* Li₄MnSn₂Se₇ in Cc: DFT (r2SCAN) heat of formation -1.0 eV per atom
* ordered HgTe₀.₂Se₀.₈ in I4̄: DFT (r2SCAN) heat of formation -0.2 eV per atom
* CdGeO₃ in C2/c: hybrid DFT (HSE06) heat of formation -1.5 eV per atom
* MnTi₂O₄ in Fd3̄m: DFT (r2SCAN) heat of formation -2.8 eV per atom
* Mo3B4 in Immm: DFT (r2SCAN) heat of formation -0.4 eV per atom
* Cs₂SiAs₂ in Ibam: DFT (r2SCAN) heat of formation -0.6 eV per atom
* CdNb₂O₆ in Pbcn: DFT (r2SCAN) heat of formation -2.6 eV per atom
* NiAl2 in Fm-3m: DFT (r2SCAN) heat of formation -0.4 eV per atom
* Ba₃Sc₂O₅Br₂ in I4/mmm: HSE06+D3 heat of formation -3.2 eV per atom
* PuNi2Ge2 in P4/nmm: DFT (r2SCAN) heat of formation -0.6 eV per atom
* Dy₃CuSiS₇ in P6₃: r2SCAN+rVV10 heat of formation -1.8 eV per atom
* In₂TeS₂ in I4₁md: r2SCAN+rVV10 heat of formation -0.6 eV per atom
* Ga4As3P in P-43m: DFT (r2SCAN) heat of formation -0.5 eV per atom
* Na₂SiS₃ in Cmc2₁: r2SCAN+rVV10 heat of formation -1.2 eV per atom
* SiO₂ in P2₁2₁2₁: DFT (r2SCAN) heat of formation -3.0 eV per atom [measured: SiO2 (phase not stated): formation enthalpy = -911 kJ/mol (298 K, crystalline)]
* Zn2NI in Pnma: DFT (r2SCAN) heat of formation -0.3 eV per atom